compound  space group  system  method  remark  result
ScAlTeO6  No. 163  Fe at the Sc position  r2SCAN with HSE06 band edges  -  number of unpaired electrons (q = +2) 3; number of unpaired electrons (q = 0) 5; number of unpaired electrons (q = -1) 4; number of unpaired electrons (q = -3) 4
wurtz-stannite Cu2CdSiSe4  -  vacancy on the Cd sublattice  r2SCAN with HSE06 band edges  further charges may be stable  number of unpaired electrons (q = -1) 1; number of unpaired electrons (q = -2) 0.00
CaAs2O6  No. 162  La at the Ca position  r2SCAN with HSE06 band edges  -  number of unpaired electrons (q = +1) 0.00; number of unpaired electrons (q = 0) 1; number of unpaired electrons (q = -1) 0.00
monoclinic ZrO2  No. 14  Si at the Zr position  r2SCAN with HSE06 band edges  further charges may be stable  number of unpaired electrons (q = +4) 0.00; number of unpaired electrons (q = +3) 1; number of unpaired electrons (q = +2) 0.00; number of unpaired electrons (q = 0) 0.00; number of unpaired electrons (q = -1) 1; number of unpaired electrons (q = -2) 0.00
YGG (Y3Ga5O12)  -  Zr at the Y position  r2SCAN with HSE06 band edges  further charges may be stable  number of unpaired electrons (q = +1) 0.00; number of unpaired electrons (q = 0) 1
Al2Si2O7  No. 15  Si-on-Al antisite defect  r2SCAN with HSE06 band edges  -  number of unpaired electrons (q = +1) 0.00; number of unpaired electrons (q = 0) 1; number of unpaired electrons (q = -1) 0.00; number of unpaired electrons (q = -2) 1; number of unpaired electrons (q = -3) 0.00
AgSnO(AsO4)  No. 15  Mn at the Sn position  r2SCAN with HSE06 band edges  further charges may be stable  number of unpaired electrons (q = 0) 3; number of unpaired electrons (q = -1) 4
Mg2Pt3O8  No. 12  F at the O position, site 4i at 0.4 0 0.63  r2SCAN with HSE06 band edges  further charges may be stable  number of unpaired electrons (q = +1) 0.00; number of unpaired electrons (q = 0) 1
δ-GeS2  -  S interstitial  r2SCAN+rVV10 with HSE06 band edges  further charges may be stable  number of unpaired electrons (q = +2) 0.00; number of unpaired electrons (q = +1) 1; number of unpaired electrons (q = 0) 0.00; number of unpaired electrons (q = -2) 0.00
BeSnAsP  No. 24  vacancy on the Sn sublattice  r2SCAN with HSE06 band edges  -  number of unpaired electrons (q = +1) 1; number of unpaired electrons (q = 0) 0.00
Cu3Ga3SiSe8  No. 81  P at the Si position  r2SCAN with HSE06 band edges  -  number of unpaired electrons (q = +1) 0.00; number of unpaired electrons (q = 0) 1; number of unpaired electrons (q = -1) 0.00
delta-GaSe  No. 186  Br at the Se position, site 2a at 0 0 0.36  r2SCAN+rVV10 with HSE06 band edges  -  number of unpaired electrons (q = +1) 0.00; number of unpaired electrons (q = 0) 1; number of unpaired electrons (q = -1) 0.00
Cu2In2SeS3  C2  Cu on In's site  r2SCAN with HSE06 band edges  -  number of unpaired electrons (q = +1) 1; number of unpaired electrons (q = 0) 0.00; number of unpaired electrons (q = -1) 1; number of unpaired electrons (q = -2) 0.00
CaAs  No. 189  Si at the As position, site 2e at 0 0 0.29  r2SCAN+rVV10 with HSE06 band edges  further charges may be stable  number of unpaired electrons (q = +1) 2; number of unpaired electrons (q = 0) 1
RbCdCl3  No. 62  Li at the Cd position  r2SCAN+rVV10 with HSE06 band edges  -  number of unpaired electrons (q = +1) 0.00; number of unpaired electrons (q = 0) 1; number of unpaired electrons (q = -1) 0.00
ordered Ga0.75Al0.25N  No. 8  Mg at the Ga position, site 2a at 0.25 0 0.58  r2SCAN with HSE06 band edges  further charges may be stable  number of unpaired electrons (q = 0) 1; number of unpaired electrons (q = -1) 0.00